First-principles data

* CsTl2SF in P2_1/m, monoclinic: r2SCAN+rVV10 per-atom electron population of the occupied S(3p) states 4.7, sulfur 3p band centre (filled states only, valence band top at zero) -1.98 eV, per-atom electron population of the occupied F(2p) states 5.7, fluorine 2p band centre (filled states only, valence band top at zero) -3.73 eV
* Cs2Li2VTe4 in C222, orthorhombic: r2SCAN+rVV10 per-atom electron population of the occupied Cs(5p) states 6.0, centroid of the occupied Cs 5p PDOS (EF = 0) -9.01 eV, per-atom electron population of the occupied V(3d) states 3.8, centroid of the occupied V 3d PDOS (EF = 0) -2.04 eV, per-atom electron population of the occupied Te(5s) states 1.8, centroid of the occupied Te 5s PDOS (EF = 0) -10.74 eV
* half-Heusler LiInGe: r2SCAN per-atom electron population of the occupied Ge(4p) states 3.3, centroid of the occupied Ge 4p PDOS (EF = 0) -3.14 eV
* BaSrNi in C2/m, monoclinic: r2SCAN+rVV10 per-atom electron population of the occupied Ba(5p) states 6.0, centroid of the occupied Ba 5p PDOS (EF = 0) -14.22 eV, per-atom electron population of the occupied Ni(3d) states 9.1, centroid of the occupied Ni 3d PDOS (EF = 0) -1.68 eV
* C17H14ClNO2 in P-1, triclinic: r2SCAN+rVV10 per-atom electron population of the occupied C(2p) states 2.8, carbon 2p band centre (filled states only, valence band top at zero) -4.98 eV, per-atom electron population of the occupied H(1s) states 0.7, hydrogen 1s band centre (filled states only, valence band top at zero) -5.73 eV, per-atom electron population of the occupied O(2p) states 4.2, oxygen 2p band centre (filled states only, valence band top at zero) -5.20 eV
* YCm4N5 in I4/m: r2SCAN per-atom electron population of the occupied Y(4d) states 1.4, centroid of the occupied Y 4d PDOS (EF = 0) -2.76 eV, Cm 6d orbital occupancy per atom 1.5, band center ε_6d − EF of occupied Cm states -2.88 eV, Cm 5f orbital occupancy per atom 7.1, band center ε_5f − EF of occupied Cm states -2.68 eV
* TaSiAs in P4/nmm: r2SCAN per-atom electron population of the occupied As(4p) states 3.5, centroid of the occupied As 4p PDOS (EF = 0) -3.98 eV
* Ir3Zn2 in R-3m, rhombohedral: r2SCAN per-atom electron population of the occupied Ir(5d) states 8.1, centroid of the occupied Ir 5d PDOS (EF = 0) -3.32 eV, per-atom electron population of the occupied Zn(3d) states 10, centroid of the occupied Zn 3d PDOS (EF = 0) -7.47 eV
* LaRuRhB2 in F222: r2SCAN per-atom electron population of the occupied La(5d) states 1.9, centroid of the occupied La 5d PDOS (EF = 0) -3.07 eV, per-atom electron population of the occupied La(4f) states 0.2, centroid of the occupied La 4f PDOS (EF = 0) -2.19 eV, per-atom electron population of the occupied Ru(4d) states 7.2, centroid of the occupied Ru 4d PDOS (EF = 0) -3.04 eV
* La2Rh3Si in R-3m: r2SCAN per-atom electron population of the occupied Si(3p) states 2.8, centroid of the occupied Si 3p PDOS (EF = 0) -3.51 eV
* La3GaO in Pm-3m, cubic: r2SCAN+rVV10 per-atom electron population of the occupied Ga(4p) states 2.2, centroid of the occupied Ga 4p PDOS (EF = 0) -1.41 eV, per-atom electron population of the occupied O(2p) states 4.6, centroid of the occupied O 2p PDOS (EF = 0) -5.63 eV
* CaZn2(AsO4)2·4H2O in Pc, monoclinic: r2SCAN per-atom electron population of the occupied As(4p) states 1.2, arsenic 4p band centre (filled states only, valence band top at zero) -4.31 eV, per-atom electron population of the occupied O(2p) states 5.1, oxygen 2p band centre (filled states only, valence band top at zero) -2.49 eV
* Fe3Rh2Ir3 in Pmmm, orthorhombic: r2SCAN per-atom electron population of the occupied Fe(3d) states 6.5, centroid of the occupied Fe 3d PDOS (EF = 0) -3.54 eV, per-atom electron population of the occupied Rh(4d) states 8.3, centroid of the occupied Rh 4d PDOS (EF = 0) -3.09 eV, per-atom electron population of the occupied Ir(5d) states 8.0, centroid of the occupied Ir 5d PDOS (EF = 0) -3.38 eV
* Ac2NiSnO6 in P2_1/c, monoclinic: r2SCAN+U per-atom electron population of the occupied Sn(5s) states 0.6, tin 5s band centre (filled states only, valence band top at zero) -6.74 eV, per-atom electron population of the occupied Sn(5p) states 0.8, tin 5p band centre (filled states only, valence band top at zero) -4.12 eV, per-atom electron population of the occupied O(2p) states 4.9, oxygen 2p band centre (filled states only, valence band top at zero) -2.32 eV
* PaTiCl6 in C2/m, monoclinic: r2SCAN+U+rVV10 per-atom electron population of the occupied Pa(6d) states 2.1, per-atom electron population of the occupied Pa(5f) states 1.8, protactinium 5f band centre (filled states only, valence band top at zero) -1.51 eV, per-atom electron population of the occupied Ti(3d) states 2.6, titanium 3d band centre (filled states only, valence band top at zero) -1.80 eV, per-atom electron population of the occupied Cl(3p) states 5.3
* La5PtTe4 in I4/mmm, tetragonal: r2SCAN+rVV10 per-atom electron population of the occupied La(5d) states 2.1, centroid of the occupied La 5d PDOS (EF = 0) -2.82 eV, per-atom electron population of the occupied La(4f) states 0.2, centroid of the occupied La 4f PDOS (EF = 0) -2.37 eV, per-atom electron population of the occupied Pt(5d) states 8.9, centroid of the occupied Pt 5d PDOS (EF = 0) -3.52 eV
* CrPaS4 in C2/c, monoclinic: r2SCAN per-atom electron population of the occupied Cr(3d) states 4.7, chromium 3d band centre (filled states only, valence band top at zero) -2.13 eV, per-atom electron population of the occupied Pa(6d) states 2.7, per-atom electron population of the occupied Pa(5f) states 1.7, protactinium 5f band centre (filled states only, valence band top at zero) -1.60 eV, per-atom electron population of the occupied S(3p) states 4.4
* K2PbPuCl8 in P2/m, monoclinic: r2SCAN+U per-atom electron population of the occupied K(3p) states 6.0, potassium 3p band centre (filled states only, valence band top at zero) -11.88 eV, per-atom electron population of the occupied Pb(6s) states 2.0, lead 6s band centre (filled states only, valence band top at zero) -6.13 eV, per-atom electron population of the occupied Pb(6p) states 1.1, per-atom electron population of the occupied Pu(6d) states 2.2
* Fischer's salt (K3Co(NO2)6): r2SCAN+U per-atom electron population of the occupied K(3p) states 6.0, potassium 3p band centre (filled states only, valence band top at zero) -11.55 eV, per-atom electron population of the occupied Co(3d) states 7.5, cobalt 3d band centre (filled states only, valence band top at zero) -1.89 eV, per-atom electron population of the occupied N(2p) states 2.6, nitrogen 2p band centre (filled states only, valence band top at zero) -7.04 eV
* Rh2Ti4S9 in P-3c1, trigonal: r2SCAN per-atom electron population of the occupied Rh(4d) states 7.9, centroid of the occupied Rh 4d PDOS (EF = 0) -3.08 eV, per-atom electron population of the occupied Ti(3d) states 2.7, centroid of the occupied Ti 3d PDOS (EF = 0) -3.22 eV, per-atom electron population of the occupied S(3p) states 4.6, centroid of the occupied S 3p PDOS (EF = 0) -4.19 eV
* Hf4Co5Zn in P4/mmm, tetragonal: r2SCAN per-atom electron population of the occupied Hf(5d) states 3.2, centroid of the occupied Hf 5d PDOS (EF = 0) -2.67 eV, per-atom electron population of the occupied Co(3d) states 7.8, centroid of the occupied Co 3d PDOS (EF = 0) -2.40 eV, per-atom electron population of the occupied Zn(3d) states 9.9, centroid of the occupied Zn 3d PDOS (EF = 0) -7.42 eV
* Ba5Rh in Pmma, orthorhombic: r2SCAN per-atom electron population of the occupied Ba(5p) states 6.0, centroid of the occupied Ba 5p PDOS (EF = 0) -14.42 eV, per-atom electron population of the occupied Rh(4d) states 9.1, centroid of the occupied Rh 4d PDOS (EF = 0) -1.63 eV
* RhIrGa2 in Fm-3m, cubic: r2SCAN per-atom electron population of the occupied Rh(4d) states 8.4, centroid of the occupied Rh 4d PDOS (EF = 0) -3.36 eV, per-atom electron population of the occupied Ir(5d) states 8.1, centroid of the occupied Ir 5d PDOS (EF = 0) -3.61 eV, per-atom electron population of the occupied Ga(4s) states 1.0, centroid of the occupied Ga 4s PDOS (EF = 0) -8.56 eV
* MnSnF6 in R-3, rhombohedral: r2SCAN+U per-atom electron population of the occupied F(2p) states 5.7, fluorine 2p band centre (filled states only, valence band top at zero) -4.22 eV